First-principles data

Within PW91, trigonal Pb3Sn3Si2 (space group P3m1) (uniaxially strained by +2% along [1-100], zero transverse strain) (remark: doubtful: it includes the strain energy of another functional's geometry) is found to have an energy relative to the unstrained cell of 3.995 meV/atom.
Within GGA-PBEsol, zinc-blende InSb (space group F-43m) (-0.8% uniaxial strain along [111]) is found to have an energy relative to the unstrained cell of 0.395 meV/atom and a uniaxial stress, positive in tension of -0.493 GPa.
tetragonal Li3AgH8N4 (space group I-4) (+3% equibiaxial strain in (001), other strain components zero) was studied in MACE-MPA-0+D3(BJ) (machine-learned potential), where its energy relative to the unstrained cell equals 3.254 meV/atom and its mean in-plane stress, positive in tension equals 1.832 GPa.
Within GGA-PBE, Pt3Pb2TeS (space group R3m) (-0.5% uniaxial strain along [0001]) is found to have an energy relative to the unstrained cell of 0.045 meV/atom and a uniaxial stress, positive in tension of -0.236 GPa.
matlockite PbFCl (uniaxially strained by -4.5% along [001], zero transverse strain) was studied in GGA-PBEsol, where its energy relative to the unstrained cell equals 10.46 meV/atom and its uniaxial stress, positive in tension equals -4.043 GPa.
Within GGA-PBE, tetragonal Ba2SbI (space group P4/mmm) (biaxial ε_∥ = +1.6%, (001) plane) is found to have an energy relative to the unstrained cell of 3.882 meV/atom and a mean in-plane stress, positive in tension of 0.848 GPa.
rhombohedral HfLi8O6 (space group R-3) (biaxial ε_∥ = -2.4%, (11-20) plane) was studied in PET-OMAD-S+D3(BJ) (machine-learned potential), where its energy relative to the unstrained cell equals 6.743 meV/atom and its mean in-plane stress, positive in tension equals -5.551 GPa.
Within MACE-MPA-0 (machine-learned potential), tetragonal Mg4SSeTe2 (space group P-42m) (biaxial ε_∥ = +1%, (001) plane) is found to have an energy relative to the unstrained cell of 0.827 meV/atom and a mean in-plane stress, positive in tension of 0.441 GPa.